DFT results

orthorhombic Mg2CoSe3 in Imm2 by r2SCAN+U => calculated band gap 1.46 eV
trigonal SrB2O3(OH)2 in P31m by hybrid DFT (HSE06) => calculated band gap 8.49 eV
monoclinic B2S3 (diboron trisulfide) in C2 by hybrid DFT (HSE06) => calculated band gap 3.20 eV; vs experimental value: B2S3 (phase not stated): band gap = 3.7 eV
orthorhombic MgB50C2 in P222 by hybrid DFT (HSE06) => calculated band gap 1.00 eV